Computed values

Cs2TeCl4Br2 in I4/mmm / r²SCAN / static dielectric constant 7.1